Compound & Space group & Method & Result \\
\hline
Ba₃ZnFe₂O₉ & No. 164 & r2SCAN+U & field gradient Vzz (Zn) -0.01 ×10²¹ V/m²; field gradient Vzz (Fe) 0.27 ×10²¹ V/m²; field gradient's asymmetry (Fe) 0.00 \\
Mg₂AgGa₃ & No. 69 & r2SCAN meta-GGA & field gradient Vzz (Ag) 7.89 ×10²¹ V/m²; field gradient's asymmetry (Ag) 0.07 \\
LaSn & No. 63 & r2SCAN meta-GGA & field gradient Vzz (Sn) -16.8 ×10²¹ V/m²; field gradient's asymmetry (Sn) 0.33 \\
KLi2VS4 & Ama2 & r2SCAN+rVV10 & field gradient Vzz (K) -1.04 ×10²¹ V/m²; field gradient's asymmetry (K) 0.99; quadrupole coupling size (K) 1.51 MHz; highest NQR line (K) 0.869 MHz; field gradient Vzz (V) -1.32 ×10²¹ V/m²; field gradient's asymmetry (V) 0.80 \\
CaTi₂Bi₂O & No. 123 & r2SCAN meta-GGA & field gradient Vzz (O) 1.21 ×10²¹ V/m²; field gradient's asymmetry (O) 0.95; quadrupole coupling size (O) 0.750 MHz; highest NQR line (O) 0.200 MHz \\
InTeSe₃ & No. 11 & r2SCAN+rVV10 & field gradient Vzz (In) 2.52 ×10²¹ V/m²; field gradient's asymmetry (In) 0.25; quadrupole coupling size (In) 47.0 MHz; highest NQR line (In) 7.80 MHz; field gradient Vzz (Te) -57.7 ×10²¹ V/m²; field gradient's asymmetry (Te) 0.03 \\
NaCaRuCl₆ & No. 163 & r2SCAN+rVV10 & field gradient Vzz (Na) -0.054 ×10²¹ V/m²; field gradient's asymmetry (Na) 0.02; quadrupole coupling size (Na) 0.137 MHz; highest NQR line (Na) 0.068 MHz; field gradient Vzz (Ca) 1.38 ×10²¹ V/m²; field gradient's asymmetry (Ca) 0.00 \\
Ba₂Ag₅In₃ & No. 72 & r2SCAN meta-GGA & field gradient Vzz (Ba) 2.70 ×10²¹ V/m²; field gradient's asymmetry (Ba) 0.03; quadrupole coupling size (Ba) 15.4 MHz; highest NQR line (Ba) 7.72 MHz \\
C₂₀H₂₀N₂O₈Zn & No. 2 & r2SCAN+rVV10 & field gradient Vzz (N) -7.39 ×10²¹ V/m²; field gradient's asymmetry (N) 0.26; quadrupole coupling size (N) 3.65 MHz; highest NQR line (N) 2.97 MHz; field gradient Vzz (Zn) -2.56 ×10²¹ V/m²; field gradient's asymmetry (Zn) 0.63 \\
Ba₃RhZn & No. 59 & r2SCAN+rVV10 & field gradient Vzz (Rh) 4.25 ×10²¹ V/m²; field gradient's asymmetry (Rh) 0.50; field gradient Vzz (Zn) -5.44 ×10²¹ V/m²; field gradient's asymmetry (Zn) 0.65; quadrupole coupling size (Zn) 16.1 MHz; highest NQR line (Zn) 4.50 MHz \\
LiScS₂ & No. 166 & r2SCAN meta-GGA & field gradient Vzz (Li) 0.008 ×10²¹ V/m²; field gradient's asymmetry (Li) 0.00; quadrupole coupling size (Li) 0.0081 MHz; highest NQR line (Li) 0.0041 MHz; field gradient Vzz (Sc) 0.047 ×10²¹ V/m²; field gradient's asymmetry (Sc) 0.00 \\
SrGaO(BO₃) & No. 56 & r2SCAN meta-GGA & field gradient Vzz (Sr) 3.75 ×10²¹ V/m²; field gradient's asymmetry (Sr) 0.83; quadrupole coupling size (Sr) 27.7 MHz; highest NQR line (Sr) 4.34 MHz; field gradient Vzz (Ga) 2.40 ×10²¹ V/m²; field gradient's asymmetry (Ga) 0.90 \\